We ran HSE06 on cubic double perovskite Sr2AlNbO6 (wavelength: 193) and found that its refractive index at 193 nm on HSE06's bands is 2.13 and its birefringence at 193 nm on HSE06's bands is 0.000.
We ran Boltzmann equation in r2SCAN on rhombohedral Be4GeSiSe4 [R3m] (temperature: 300) and found that its mean lattice thermal conductivity in r2SCAN at 300 K is 50.7 W/(m K), its lattice thermal conductivity in its worst direction at 300 K by the Boltzmann equation in r2SCAN is 39.78 W/(m K), its ratio of the best direction's lattice thermal conductivity to the worst's at 300 K by the Boltzmann equation in r2SCAN is 1.41, its mean width of the phonons, as a share of their frequency, at 300 K by the Boltzmann equation in r2SCAN is 0.32 % and its share of the lattice thermal conductivity that is tunnelling between modes at 300 K by the Boltzmann equation in r2SCAN is 0.30 %.
When orthorhombic Ca7Si3O [Cmcm] is calculated with HSE06, the calculated least direct gap is 0.22 eV.
When rhombohedral CaBiF6 [R-3] is calculated with HSE06, the birefringence at 193 nm on HSE06's bands is 0.076 and the refractive index at 193 nm on HSE06's bands is 2.01.
We ran r2SCAN+rVV10 on monoclinic BiV3O9 [C2/c] and found that its calculated band gap is 1.96 eV.
When CaTa2O6 [P-31m] is calculated with HSE06, the calculated least direct gap is 5.92 eV, the calculated band gap with spin-orbit coupling is 5.90 eV, the density is 6.86 g/cm³ and the energy above competing phases is 29 meV/atom. Measurements on CaTa2O6 (phase not stated) find a band gap of 4.0 eV.
When α-HgS [P3121] (temperature: 300) is calculated with derived from AMSET without the carriers' screening of phonons (r2SCAN's bands fitted to HSE06's, with spin-orbit coupling), and from the phonons' Boltzmann equation (r2SCAN+rVV10), the peak figure of merit with electrons at 600 K for the lattice scaled from 300 K is 0.39.
When rhombohedral PtSe [R-3m] (spin-orbit: if heavy) is calculated with Ziman's formula (on r2SCAN's electron-phonon coupling, with PBEsol's spin-orbit correction), the rise of the phonon-limited resistivity with temperature at 300 K in r2SCAN, with any correction for spin-orbit coupling is 0.353 % per K.
When the (100) surface of monoclinic WO2 [P21/c] is calculated with r²SCAN, the surface energy is 1.64 J/m2.
We ran r²SCAN on GeRuSe [Pmn21] and found that its electronic permittivity by r2SCAN is 19.25.
When the hexagonal RbCuSe(11-24) surface [P63/mmc] is calculated with r2SCAN+rVV10, the surface energy is 0.41 J/m2.
When Be2GeO4 [I-42d] is calculated with r2SCAN, Reuss's bound at 300 K, the Reuss bulk modulus at 300 K by r2SCAN is 179.0 GPa.
When Mn7Co [Im-3m] is calculated with r²SCAN, the shear modulus is 58 GPa and the Young's modulus is 143 GPa.
We ran r²SCAN on NbMoZn4Ga2 [P4/mmm] and found that its formation energy is -0.18 eV/atom.
We ran r²SCAN on orthorhombic CaHfO3 [Cmcm] and found that its magnetic moment is 0.00 μB/atom.
When monoclinic SrLaHfTaO4N2 [P21] is calculated with HSE06, the formation energy is -2.73 eV/atom.
We ran r2SCAN+rVV10 on monoclinic Cs2OTe2 [Cc] and found that its density is 4.37 g/cm³, its energy above competing phases is 178 meV/atom and its cohesive energy is 2.97 eV/atom.
We ran r²SCAN on orthorhombic SrSc2O4 [Pnma] and found that its change of the mean refractive index with pressure is 0.93 10⁻³ per GPa, its largest stress-optic coefficient is 1.18 per TPa, its largest acousto-optic figure of merit for longitudinal sound is 0.11 10⁻¹⁵ s³/kg and its largest Brillouin figure n⁷p²/ρv is 13.1 10⁻⁹ m² s/kg.
We ran r²SCAN on rhombohedral SiO2S [R-3m] and found that its formation energy is -2.22 eV/atom.
When cubic Cd4In6Sb12Te [I-43m] (temperature: 300, bands: hse06, carriers: electrons, doping: 19) is calculated with strained cells' stresses (r2SCAN), the longitudinal modulus, as AMSET was given it is 60 GPa.
We ran r²SCAN on tetragonal MgAu2O4 [I41] and found that its bulk modulus is 115 GPa.
We ran r²SCAN on the cubic Ru2AlGe(331) surface [Fm-3m] and found that its work function is 4.58 eV.
We ran r2SCAN+rVV10, for the best-conducting or the mean polarisation on monoclinic PtTe4 [C2/m] (remark: above a zero of ε1 at 6.80 eV that is too damped to count) and found that its energy of the lowest plasmon for the best-conducting or the mean polarisation is 18.04 eV.
When rhombohedral Mg2Mo3O8 [R3m] is calculated with HSE06, the calculated least direct gap is 2.53 eV and the calculated band gap with spin-orbit coupling is 2.53 eV.